Computed values

* BaMgLaBiO₅ in #44: WC hole conductivity effective mass (directional harmonic mean) 1.669 m₀
* ordered Ga₀.₂Al₀.₈P₀.₈Sb₀.₂ in #5: PBEsol hole conductivity effective mass (directional harmonic mean) 0.370 m₀
* CsRb₂Ag₃P₂ in #166: TM hole conductivity effective mass (directional harmonic mean) 0.544 m₀
* Ba₂CP₂Br₂ in #12: r2SCAN (remark: doubtful) hole conductivity effective mass (directional harmonic mean) 0.922 m₀
* Na₂CdTiO₄ in #82: LDA hole conductivity effective mass (directional harmonic mean) 2.714 m₀
* Cu₂CdGeSe₂S₂ in #42: SCAN+rVV10 hole conductivity effective mass (directional harmonic mean) 0.540 m₀, median photon energy hν for optical transitions 3.853 eV
* ordered Hf₀.₇₅Ti₀.₂₅S₀.₇₅Se₁.₂₅ in #6, 2D sheet, thickness 1 layer: rVV10 (remark: doubtful: the gap is so narrow that the bands may be inverted) hole conductivity effective mass (directional harmonic mean) 0.166 m₀
* ordered Cd₀.₄Zn₀.₆Se₀.₄Te₀.₆ in #8: r2SCAN+D3(BJ) hole conductivity effective mass (directional harmonic mean) 0.247 m₀
* Ir4P3N5 in P1: PBEsol (remark: doubtful) hole conductivity effective mass (directional harmonic mean) 0.441 m₀
* Sr₃PbBa₂B₂N₆ in #107: PBEsol (remark: doubtful) hole conductivity effective mass (directional harmonic mean) 0.656 m₀
* ZrTi₂Sn₂S₁₀ in #12, 2D sheet, 2-layer stack: LDA hole conductivity effective mass (directional harmonic mean) 0.301 m₀
* PdGeS₂Te in #12: mBEEF (remark: doubtful) hole conductivity effective mass (directional harmonic mean) 0.798 m₀
* RhTeBr in C2/m, sheet, 1 layer: HISS+SOC (remark: doubtful) hole conductivity effective mass (directional harmonic mean) 2.236 m₀
* ScSCl in Pmmn, sheet, 2 layers: TPSS hole conductivity effective mass (directional harmonic mean) 0.454 m₀
* Cd₂Zn₄STe₄Se in #8: PBEsol hole conductivity effective mass (directional harmonic mean) 0.179 m₀, E_mix (ref. Cd₂Zn₄STe₅ and Cd₂Zn₄SSe₅, both Cm) 13.57 meV/atom
* MoInO4 in Cmmm: GAM hole conductivity effective mass (directional harmonic mean) 1.481 m₀, highest spin moment of any atom 0.954 Bohr magnetons
* MgGePAs in #24: r2SCAN hole conductivity effective mass (directional harmonic mean) 0.258 m₀
* Na₂LaSbS₄ in #10: LDA hole conductivity effective mass (directional harmonic mean) 0.417 m₀
* CuInSTe in #9: r2SCAN hole conductivity effective mass (directional harmonic mean) 0.448 m₀
* Ag4AlInGa2S8 in C2/m: SG4 hole conductivity effective mass (directional harmonic mean) 0.817 m₀
* ordered Mg₀.₈Zn₀.₂S₀.₈Se₀.₂ in #8: HLE17 hole conductivity effective mass (directional harmonic mean) 0.591 m₀
* MgMn₂O₈ in #164: mTASK (remark: doubtful) hole conductivity effective mass (directional harmonic mean) 2.810 m₀
* TiP₂S₆ in #146: r2SCAN+D3(BJ) hole conductivity effective mass (directional harmonic mean) 1.218 m₀
* SnSSe in C2/c, sheet, 1 layer: r2SCAN+rVV10 hole conductivity effective mass (directional harmonic mean) 0.627 m₀